Calculated properties

Crystal & System & Functional & Remark & Activation barrier for capture of a hole at charge -1, Marcus model [eV] \\
\hline
monoclinic hafnium oxide & Auᵢ, total spin moment of 1 μB in the 0 charge state and 0 μB in the -1 charge state & HISS & one charge is never the lowest (negative U); one vibration describes it poorly; the host also self-traps holes; such barriers missed their lab check, and real ones can be far lower & 1.23 \\